compound	space group	theory	remark	mixing enthalpy with respect to R3̄m Ba₂AuO₂I and R3̄m Sr₂AuO₂I [meV/atom]
ordered Ba₁.₅Sr₀.₅AuO₂I	Cm	HSEsol	doubtful: it includes the strain energy of another functional's geometry	5.184